Computed values

| Compound | Case | Method | Remark | Result |
|---|---|---|---|---|
| free-standing 2H-WSe2 ML with Zr at one W site and an H atom adsorbed beside it | - | rev-vdW-DF2 | the same atoms are lower as another defect; a lower bound, as the guest's own compounds aren't counted; not checked against measurements | W-rich formation energy of the neutral defect, with Zr and H chemical potentials set by hcp Zr and gaseous H2 -0.50 eV; Se-rich formation energy of the neutral defect, with Zr and H chemical potentials set by hcp Zr and gaseous H2 -1.98 eV |
| amorphous oxide of In and Ga in the atomic ratio 1:1 | O atom (bonded to 2 In and 1 Ga; 2.71 Å from the defect) at interstitial H (charge +1; as a hydroxyl; nearest metals In at 2.6 Å, Ga at 2.8 Å, In at 2.8 Å, Ga at 3.0 Å and Ga at 3.0 Å) | HSE06 on r²SCAN geometries | such values missed their lab check; a learned potential made the glass | ¹⁷O QCC (C_Q) 4.41 MHz |